First-principles data

| Formula | Space group | Theory | Compression modulus [GPa] |
|---|---|---|---|
| lanthanum indium antimonide (LaInSb) | P4/nmm, No. 129 | PBEsol | 51 |
| molybdenum tetrafluoride oxide | I4, No. 79 | r2SCAN+rVV10 | 20 |
| magnesium zinc oxide (Mg₂ZnO₃) | P4/mmm, No. 123 | r2SCAN | 175 |
| tantalum indium selenide (Ta₂₄InSe₇) | P4mm, No. 99 | r2SCAN+rVV10 | 112 |
| CmB₆ | Pm3̄m, No. 221 | r2SCAN | 181 |
| ScGa2RhO6 | P21/m | r2SCAN | 171 |
| Ba-Pt-In compound BaPtIn | Pnma, No. 62 | r2SCAN+rVV10 | 62 |
| L12 AgPt₃ | Pm3̄m, No. 221 | r2SCAN | 223 |